- monoclinic As2 Se3 (space group C2/m), hafnium on the arsenic site, 4i Wyckoff site, 6 Se neighbours, mean distance 2.68 Å: DD-RSH-CAM shortest Hf–Se bond length, q = +1 2.62 Å, off-center distance of the Hf dopant, charge state +1 0.13 Å, shortest Hf–Se bond length, q = -1 2.58 Å, off-center distance of the Hf dopant, charge state -1 0.13 Å